{"formula": "AlAuTa", "sg": "P-62m, hexagonal", "xc": "MS1", "formation energy [eV per atom]": -0.20}
{"formula": "AlCuSTe", "sg": "I2_12_12_1, orthorhombic", "xc": "PBEsol+D3", "hole mass (harmonic mean over directions) [m_e]": 0.358}
{"formula": "Cd3Mg2Se2Te3", "sg": "Imm2, orthorhombic", "case": "under 2 GPa pressure", "xc": "GGA-PBEsol", "remark": "without LO-TO splitting", "highest zone-center phonon frequency [cm⁻¹]": 301}
{"formula": "AuK2Cs3Sb2", "sg": "R-3m, rhombohedral", "case": "ε_biax = +2.4% in the (0001) plane, all other strains zero", "xc": "HSE", "computed band gap [eV]": 1.44}
{"formula": "Ag2RhMg3", "sg": "P4/mmm, tetragonal", "xc": "HSE03", "computed band gap [eV]": 0.00}
{"formula": "PbCaAgLiBr6", "sg": "R3, rhombohedral", "xc": "GGA-PBEsol", "volume [Å³ per atom]": 28.7}
{"formula": "CaSr3K2Rb2P4", "sg": "Fmm2, orthorhombic", "xc": "r2SCAN+D3(BJ)", "hole mass (harmonic mean over directions) [m_e]": 0.940}
{"formula": "Sb2OS2", "sg": "Cmc2_1, orthorhombic", "xc": "MACE-MPA-0+D3(BJ) (machine-learned potential)", "formation energy [eV per atom]": -0.72}